Computed values

crystal, symmetry, system, functional, WGP extinction ratio at 193 nm [dB], pass-axis transmittance of the wire grid at 193 nm [%]
Na2AgPS4, Pmn21, "gap: HSE06, wavelength: 193, period: 100, width: 30, height: 150", "Meep, on r2SCAN with the gap of HSE06", 47.7, 27
Sc3MgN, Pm-3m, -, "Meep, on r2SCAN", 11.6, 24
ordered Ga0.5Al0.5I2, Pna2_1, -, "Meep, on r2SCAN with the gap of HSE06", 45.3, 28
K2Pt3SnS6, R-3m, -, "Meep, on r2SCAN with the gap of HSE06", 29.4, 27
MoOs6, P63/m, -, "Meep, on r2SCAN", 18.7, 42
Ge4SiO4TeSe5, C2, -, "Meep, on r2SCAN with the gap of HSE06", 41.6, 26
SrFe2S3, Pmc21, "gap: HSE06, wavelength: 193, period: 100, width: 30, height: 150", "Meep, on r2SCAN with the gap of HSE06", 42.1, 26
Mg2Hf2Te4IBr3, P3m1, "gap: HSE06, wavelength: 193, period: 100, width: 30, height: 150", "Meep, on r2SCAN+D4", 50.2, 27
SbSF, P2_1/c, -, "Meep, on r2SCAN+rVV10 with the gap of HSE06", 26.2, 30
CaMg8Ag4, I4/mmm, -, "Meep, on r2SCAN", -0.9, 16
Rb3Y2ScSe3S3, C2/m, -, "Meep, on r2SCAN with the gap of HSE06", 45.1, 27
SrMgNiH4, P2_13, -, "Meep, on r2SCAN with the gap of HSE06", 12.8, 46
NaGaSe2, I-42d, "gap: HSE06, wavelength: 193, period: 100, width: 30, height: 150", "Meep, on r2SCAN with the gap of HSE06", 33.4, 26
Na2GdYSe4, R-3m, "gap: HSE06, wavelength: 193, period: 100, width: 30, height: 150", "Meep, on r2SCAN with the gap of HSE06", 33.1, 25
Cu3WO6, Pa-3, "gap: HSE06, wavelength: 193, period: 100, width: 30, height: 150", "Meep, on r2SCAN+U with the gap of HSE06", 33.8, 27
TaSbO4, Pna21, -, "Meep, on r2SCAN+rVV10 with the gap of HSE06", 35.1, 24
DyTiNbO6, P2_1/c, -, "Meep, on r2SCAN with the gap of HSE06", 35.5, 22
ScGaNb2O8, Cm, -, "Meep, on r2SCAN with the gap of HSE06", 45.7, 17
AlSnNbO6, P4_2nm, -, "Meep, on r2SCAN with the gap of HSE06", 25.3, 28
KMo3S3, P63/m, -, "Meep, on r2SCAN", 21.1, 29
Y2IrAlH12, R3m, "gap: HSE06, wavelength: 193, period: 100, width: 30, height: 150", "Meep, on r2SCAN with the gap of HSE06", 33.1, 27
CsCaInS3, C2/c, -, "Meep, on r2SCAN with the gap of HSE06", 36.1, 26